Calculated properties

We ran TASK on r2SCAN geometries on β-Ga2O3 (C2/m) with W on 4.17% of the Ga sites (1.6×10²¹ cm⁻³) (periodic array of neutral dopants, site beside 6 O, at the undoped r2SCAN lattice, site symmetry m, no spin-orbit coupling) (remark: not checked against measurements) and found that its calculated mean energy of the lowest majority-spin W d level in the gap (above the valence band edge) is 3.44 eV, its calculated bottom of the lowest majority-spin W d level in the gap (above the valence band edge) is 3.39 eV, its calculated top of the lowest majority-spin W d level in the gap (above the valence band edge) is 3.47 eV, its filling of the lowest majority-spin W d level in the gap is 100 % and its share on W of the lowest majority-spin W d level in the gap is 81 %.